Computed values

α-Ga2O3 (R-3c), Ni on Ga's site, charge -1, 2 unpaired electrons, no free-carrier scattering, 1e20 defects/cm³, averaged over directions by HSE06 (partly with r2SCAN force constants) + T-matrix and Boltzmann transport (remark: the same calculation in r2SCAN missed its lab check on dopants that give free carriers; the defect's scattering is probably a little low; leaves out scattering by the defect's spin or reorientation) => lattice thermal conductivity at 200 K 24.4 W/(m K), lattice thermal conductivity at 400 K 10.4 W/(m K), lattice thermal conductivity at 600 K 6.84 W/(m K)
ligand redistribution TiHI3(g) + AlH3(g) → TiH2I2(g) + AlH2I(g) by collision-limit rate theory on PBE0-D3(BJ)//ωB97X-D3(BJ) (remark: not checked against measurements; no saddle was found, and the real rate may be far lower; the pair may be trapped as a complex) => log10 of an upper bound on the rate constant in cm³ molecule⁻¹ s⁻¹ (100 °C, high-pressure limit) -13.9, log10 of an upper bound on the rate constant in cm³ molecule⁻¹ s⁻¹ (200 °C, high-pressure limit) -12.6, log10 of an upper bound on the rate constant in cm³ molecule⁻¹ s⁻¹ (300 °C, high-pressure limit) -11.7, log10 of an upper bound on the rate constant in cm³ molecule⁻¹ s⁻¹ (400 °C, high-pressure limit) -11.0
PtAl2 (Fm-3m), W on Al's site, rich limits set by the pure elements or spontaneous vacancies, ignoring other compounds by optB86b-vdW on r2SCAN geometries (remark: not checked against measurements) => solution energy (Pt-rich, W from bulk W) 1.39 eV, solution energy (Al-rich, W from bulk W) 2.72 eV
diamond cubic Si (Fd-3m, cubic), (Ge_{Si}–C_{i}) defect complex, net spin moment: 1 μB for charge +1, 0 μB for charge 0 by HISS => mass-weighted displacement ΔQ between the charge states (+1/0) 0.94 amu^½ Å, largest displacement of an atom between the charge states (+1/0) 0.08 Å
amorphous InGaZnO4 with 6.9 OH per nm², reaction O-SiHCl2* + H2O → O-SiHCl(OH)* + HCl (co-reactant's ligand exchange; following O-H* + SiHCl3 → O-SiHCl2* + HCl; the grafted Si is bonded to one O of the surface), 1.16 nm² cell by transition-state theory on rev-vdW-DF2//r2SCAN+rVV10 (remark: r2SCAN+rVV10 missed its lab check on barriers; a higher saddle may lie on the way; a lower path may exist; one patch of a glass that a learned potential made) => log10 of the rate constant of crossing the barrier in s⁻¹ (from the adsorbed state, 300 °C) 1.7, log10 of the rate constant of crossing the barrier in s⁻¹ (from the adsorbed state, 400 °C) 3.2
single Co atom adsorbed on Rh(111) at a biaxial strain of −1.5% by DFT-PBEsol (remark: the same calculation in r2SCAN+rVV10 missed its lab check on metal adatoms) => adsorption energy from the free atom (negative if bound) -4.318 eV
the reaction NH3* → NH2* + H* on Si-terminated TaSi2(10-12) precovered with 7.9 N per nm², 1.53 nm² cell by r2SCAN+rVV10//rev-vdW-DF2 (remark: not checked against measurements; the surface itself rearranges; the search may have missed a lower arrangement of the layer; may include a further rebuilding of the surface) => reaction energy (each species adsorbed separately) -1.16 eV
aqueous oxidation of the Si-Si bond of SiH(OSiH3)2-SiH3 (a cluster model of silicon's native oxide) by ClO⁻, extra explicit H2O: 3, etchant: 1 mol/L, reaction type: multistep oxidation by ωB97M-V/SMD//B3LYP-D4 (remark: this method missed its lab check; only the oxidant's O transfer was searched, and its Cl transfer may be much faster) => Gibbs energy barrier at 25 °C (largest rise from the reactants or any minimum reached first) 35.3 kJ/mol, log10 of the Eyring rate per bond in s⁻¹ (25 °C, 1 mol/L of etchant) 6.6, log10 of the second-order Eyring rate constant per bond in L mol⁻¹ s⁻¹ (25 °C, dilute limit) 6.6